{"formula": "Mn2FeSbO6", "sg": "P21/c", "xc": "r²SCAN+U", "Mn phonon band center [cm-1]": 181, "Fe phonon band center [cm-1]": 240, "Sb phonon band center [cm-1]": 240, "O phonon band center [cm-1]": 425}
{"formula": "Ga2S2Se", "sg": "Cc, monoclinic", "xc": "DFT-r2SCAN", "frequency ω of the strongest infrared-active mode [cm-1]": 338, "integrated IR intensity (strongest peak) [km/mol]": 290, "sum of IR intensities [km/mol]": 1431, "highest longitudinal-optic (LO) polar mode frequency [cm-1]": 422}
{"formula": "GeLi8O6", "sg": "P63cm, hexagonal", "xc": "DFT-r2SCAN", "percentage change in lattice constant a for a volume change of 1%": 0.33, "percentage change in lattice constant c for a volume change of 1%": 0.34}
{"formula": "AgNbO(SeO3)2", "sg": "Cmcm", "xc": "DFT-HSE06", "electronic dielectric constant": 4.30, "refr. index": 2.07, "birefringence": 0.293, "R (below E_g)": 0.122, "high-frequency polarizability α_∞ [Å³ per formula unit]": 18.9}
{"formula": "Tl3BS3", "sg": "P21/m", "xc": "DFT-r2SCAN", "one-dimensional rms displacement of Tl atoms at 0 K [Å]": 0.050, "one-dimensional rms displacement of B atoms at 0 K [Å]": 0.067, "one-dimensional rms displacement of S atoms at 0 K [Å]": 0.068}
{"formula": "Pb3AlF9·H2O", "sg": "P-1", "xc": "DFT-r2SCAN", "avg. on-site spring constant k of Pb [N/m]": 97, "avg. on-site spring constant k of Al [N/m]": 375, "avg. on-site spring constant k of O [N/m]": 553, "avg. on-site spring constant k of H [N/m]": 265, "avg. on-site spring constant k of F [N/m]": 96}
{"formula": "CuGaO4Rh", "sg": "P4122, tetragonal", "xc": "DFT-r2SCAN", "rms thermal displacement of Cu atoms parallel to c at 298 K [Å]": 0.149, "root-mean-square displacement of copper perpendicular to the c axis at 298 K [Å]": 0.074, "rms thermal displacement of Ga atoms parallel to c at 298 K [Å]": 0.070, "root-mean-square displacement of gallium perpendicular to the c axis at 298 K [Å]": 0.066, "rms thermal displacement of Rh atoms parallel to c at 298 K [Å]": 0.059, "root-mean-square displacement of rhodium perpendicular to the c axis at 298 K [Å]": 0.054}
{"formula": "AlCrO4Zn", "sg": "Imma, orthorhombic", "case": "at T = 600 K", "xc": "r²SCAN+U", "median mean free path of heat carriers [nm]": 54, "v_median of heat-carrying phonons [km s⁻¹]": 4.2, "median heat-carrier lifetime [ps]": 11}
{"formula": "groatite (CaH2Mn2NaO12P3)", "xc": "r²SCAN+U and HSE06", "electronic dielectric constant": 2.67, "ionic permittivity": 5.64, "refr. index": 1.63, "birefringence": 0.041, "R (below E_g)": 0.058, "high-frequency polarizability α_∞ [Å³ per formula unit]": 20.2}
{"formula": "C10H14MnN8O2", "sg": "P-1", "xc": "r²SCAN+rVV10", "Mn phonon band center [cm-1]": 175, "C phonon band center [cm-1]": 816, "O phonon band center [cm-1]": 475, "N phonon band center [cm-1]": 627, "H phonon band center [cm-1]": 1657}
{"formula": "Co3O2F4", "sg": "P21/c", "xc": "r²SCAN+U", "constant-volume specific heat capacity at 298 K [kJ/(kg K)]": 0.641}
{"formula": "Ca4Fe3H22Mg4", "sg": "P-43m, cubic", "xc": "DFT-r2SCAN", "maximum Pockels coefficient r_max [pm/V]": 2.27, "maximum n³r [pm/V]": 20.6, "maximum n³r/ε with ε along the applied field [pm/V]": 1.43, "refr. index": 2.086}